Computed values

Within r2SCAN+rVV10, a free-standing (001) film of 6 cation layers cut from polar orthorhombic (Pca21) ZrO2 (polar axis c, 1×2 cell, with 3 × (F⁻ added on the positive face and O replaced by F on the negative face) per 53 Å² cell) (remark: not checked against measurements; it may have no barrier to the lower form; only metastable) is found to have a vacuum level difference between the polar faces (positive minus negative) of -0.31 eV.